Computed values

LAK on r²SCAN geometries predicts that an In atom (with a share of the trapped electrons; neighbours O at 2.07, 2.11 and 2.12 Å; nearest metal In at 2.77 Å; 1.46 Å from the defect) at an O vacancy (charge 0; the missing O was bonded to 3 In and 1 Zn; nearest metals In at 1.5 Å, In at 2.0 Å, Zn at 2.8 Å, In at 2.8 Å and In at 3.3 Å) in InGaZnO4 in a low-density amorphous state at 5.24 g/cm³ (remark: such values missed their lab check, which had only other elements; a learned potential made the glass) has a ¹¹⁵In NQCC (C_Q) of 248 MHz and an asymmetry η_Q of the quadrupole coupling tensor of 0.37.

HSE06 on r²SCAN geometries predicts that an In atom (with a share of the trapped electrons; neighbours O at 2.14, 2.28 and 2.31 Å; nearest metal In at 3.00 Å; 2.92 Å from the defect) at an O vacancy holding one H (charge -1; as H on metal; the missing O was bonded to 4 In; nearest metals In at 1.9 Å, In at 2.4 Å, In at 2.7 Å, In at 2.9 Å and In at 3.5 Å) in amorphous In-Ga-Zn oxide (In:Ga:Zn = 2:1:1) (remark: such values missed their lab check, which had only other elements; a learned potential made the glass; it may ionize in a larger cell; metals trap two of the electrons, and in HSE06 such forms are almost never as stable as charge +1) has a ¹¹⁵In NQCC (C_Q) of -302 MHz and an asymmetry η_Q of the quadrupole coupling tensor of 0.81.